Computed values

formula, symmetry, theory, energy of formation including the spin-orbit interaction [eV atom⁻¹], total DOS at the Fermi energy calculated with SOC [per eV per atom]
Ca3Cm2Sb3O14, #2, r²SCAN, -2.591, 0.14
Sr2PdCmO6, #14, r²SCAN, -2.363, 0.41
YCmO4, #166, r²SCAN, -3.111, 0.63
CmBr2Cl6, #2, r2SCAN+rVV10, -1.100, 0.68
CmPdBi, #216, r2SCAN+rVV10, -0.897, 0.005